First-principles data

PBEsol run on ordered CdSe0.2Te0.8 (space group R3m, rhombohedral), under biaxial strain of -1.2% in the (0001) plane finished: electron effective mass = 0.05 m0
vdW-DF-cx run on Zn2Au (space group I4/mmm, tetragonal), +1.5% uniaxial deformation along [110] finished: atomic volume = 15.0 Å³ per atom